Simulation summary

vacant O site near the boundary between HfO2/SiO2 and a Si0.75Ge0.25(001) layer constrained to the in-plane Si lattice constant, 1.2 Å into the amorphous SiO2 from interface 1, the upper (001) face of Si0.75Ge0.25 against SiO2, total charge 0, reaction: Si-Si + H2 → Si-H + H-Si
functional: r²SCAN+rVV10
remark: one path at one site in one model; not checked against measurements
forward activation energy: 2.08 eV
back-reaction barrier, Eb,rev: 3.15 eV
energy of reaction (final minus initial state): -1.06 eV

an O vacancy near the interface of amorphous HfO2 on amorphous Al2O3, 0.1 Å into the amorphous Al2O3 from interface 1, total charge 0, reaction: the O vacancy + H2 → 2 H on its cations
functional: r²SCAN+rVV10
remark: one path at one site in one model; more than one step, with one saddle converged; a lower spin state wasn't relaxed; not checked against measurements
forward activation energy: 0.91 eV
back-reaction barrier, Eb,rev: 2.08 eV

V_O defect in the interface region of GeO2 on Ge(001), 0.6 Å into the amorphous GeO2 from interface 1, total charge 0, reaction: Ge-Ge + H2O → Ge-OH + H-Ge
functional: r²SCAN+rVV10
remark: one path at one site in one model; an end point may not be fully relaxed; may include a change elsewhere in the stack; the path dips below its start; not checked against measurements
forward activation energy: 0.53 eV
energy of reaction (final minus initial state): -0.44 eV

a regular Zn-O bond near the interface of amorphous Al2O3 on amorphous InGa3Zn2O8, 1.6 Å into the amorphous InGa3Zn2O8 from interface 1, total charge 0, reaction: Zn-O + H2 → Zn-H + H-O
functional: DFT-r2SCAN
remark: one path at one site in one model; not checked against measurements
forward activation energy: 0.46 eV
back-reaction barrier, Eb,rev: 0.23 eV
energy of reaction (final minus initial state): 0.23 eV

dangling bond on an N atom bonded to two Ga and one Al, near Si3N4/polar-Al0.25Ga0.75N interfaces, 1.0 Å into the Al0.25Ga0.75N from interface 2, the N face, (000-1), of Al0.25Ga0.75N against Si3N4, total charge 0, reaction: N-H + H′2 → N-H′ + HH′
functional: DFT-HSE06
remark: one path at one site in one model; an end point may not be fully relaxed; more than one step, with one saddle converged; not checked against measurements
forward activation energy: 1.56 eV

two-Si-backed N dangling-bond trap near Si3N4 on polar-face GaN, 3.3 Å into the amorphous Si3N4 from interface 2, the N face, (000-1), of GaN against Si3N4, total charge 0, reaction: N• + H2 → N-H + H
functional: LC-ωPBE
remark: one path at one site in one model; the released atom ends up bonded, not free; more than one step, with one saddle converged; not checked against measurements
forward activation energy: 0.58 eV

Si dangling bond backed by three C near the nitrided SiO2/4H-SiC interface on the polar faces, 0.7 Å into the 4H-SiC from interface 1, the Si face, (0001), of 4H-SiC against nitrided SiO2, total charge 0, reaction: Si• + H2O → Si-OH + H
functional: RPBE
remark: one path at one site in one model; the bonds that change differ from those named; not checked against measurements
forward activation energy: 0.82 eV
back-reaction barrier, Eb,rev: 0.50 eV
energy of reaction (final minus initial state): 0.32 eV

threefold-coordinated As atom (two Ga neighbors, one Al neighbor, one dangling bond) near the Al2O3/As-terminated GaAs(001) interface, 1.0 Å into the GaAs from interface 2, the lower As-terminated (001) face of GaAs against Al2O3, total charge 0, reaction: As• + H2O → As-OH + H
functional: r²SCAN+rVV10
remark: one path at one site in one model; the released atom ends up bonded, not free; an end point may not be fully relaxed; more than one step, with one saddle converged; the path dips below its start; the reactants have a lower arrangement; not checked against measurements
forward activation energy: 1.08 eV